{"compound": "Ti2Cr2FeBi2", "space_group": "I4/m", "method": "GGA-PBE", "magnetic moment [μB per atom]": 0.59}
{"compound": "LuCo2Ni", "space_group": "P4/mmm", "method": "WC", "magnetic moment [μB per atom]": 0.63}
{"compound": "CoAgCu2", "space_group": "Pmm2", "method": "DFT-LDA", "magnetic moment [μB per atom]": 0.40}
{"compound": "nickelous carbonate", "space_group": "R-3c", "system": "uniaxial ε_[1-100] = +2%, ε_⊥ = 0", "method": "SCAN", "remark": "not the ground state", "magnetic moment [μB per atom]": 0.40}
{"compound": "Co9B2Ge4", "space_group": "I-42m", "method": "GGA-PBEsol", "magnetic moment [μB per atom]": 0.28}
{"compound": "MnFe3Ni12", "space_group": "P4/mmm", "system": "uniaxially strained by -0.5% along [110]", "method": "GGA-PBEsol", "magnetic moment [μB per atom]": 1.20}
{"compound": "MnPt2", "space_group": "I4_1/amd", "method": "r²SCAN", "magnetic moment [μB per atom]": 0.00}
{"compound": "WRhCoCu", "space_group": "F-43m", "method": "r²SCAN", "magnetic moment [μB per atom]": 0.29}
{"compound": "Mn4Ru8SbAs3", "space_group": "Pm-3m", "system": "-0.75% uniaxial strain along [001]", "method": "BEEF-vdW", "magnetic moment [μB per atom]": 1.00}
{"compound": "Ti2WMoCo8", "space_group": "P3m1", "system": "at 6 GPa", "method": "r²SCAN", "magnetic moment [μB per atom]": 0.86}
{"compound": "NiCO5", "space_group": "P1", "system": "magnetic ordering: 90° spiral", "method": "DFT-LDA", "magnetic moment [μB per atom]": 0.00}
{"compound": "IrCo3Ni3", "space_group": "R3m", "method": "r²SCAN", "magnetic moment [μB per atom]": 1.21}
{"compound": "chromium(II) pyrophosphate", "space_group": "P2_1/c", "system": "lattice fixed to that of Co2P2O7", "method": "r²SCAN", "magnetic moment [μB per atom]": 0.73}
{"compound": "Ca2MnSe3", "space_group": "Cmcm", "system": "spins alternating (001) planes", "method": "MGGAC", "magnetic moment [μB per atom]": 0.00}
{"compound": "YFe2Al2", "space_group": "I4/mmm", "system": "(110)-layered antiferromagnetic order", "method": "r²SCAN-L", "magnetic moment [μB per atom]": 0.00}
{"compound": "MnFe3Pd3Ni", "space_group": "Pmm2", "method": "r²SCAN", "magnetic moment [μB per atom]": 1.87}
{"compound": "SrMnSn3", "space_group": "Pm-3m", "system": "lattice fixed to that of SrMnGa3", "method": "HSE", "magnetic moment [μB per atom]": 0.60}
{"compound": "Mo4ReS9Te", "space_group": "Cm", "system": "(001) in-plane biaxial strain of -0.8%", "method": "HSE03", "magnetic moment [μB per atom]": 0.04}
{"compound": "MnIrCoPb", "space_group": "F-43m", "system": "lattice fixed to that of MnIrCoGe", "method": "TPSS", "magnetic moment [μB per atom]": 1.25}
{"compound": "Na2NiPbO4", "space_group": "P2/m", "method": "r²SCAN", "magnetic moment [μB per atom]": 0.25}
{"compound": "Fe2Ni9Si", "space_group": "P4/mmm", "method": "r²SCAN+rVV10", "magnetic moment [μB per atom]": 0.95}
{"compound": "PtNiF2", "space_group": "R-3m", "method": "rev-vdW-DF2", "magnetic moment [μB per atom]": 0.50}
{"compound": "GdPd2Si2", "space_group": "I4/mmm", "system": "-4.5% uniaxial strain along [001], other dimensions held", "method": "optPBE-vdW", "magnetic moment [μB per atom]": 1.41}
{"compound": "AgCr4MnSe8", "space_group": "F-43m", "system": "(001) in-plane biaxial strain of -1.6%", "method": "r²SCAN", "magnetic moment [μB per atom]": 1.14}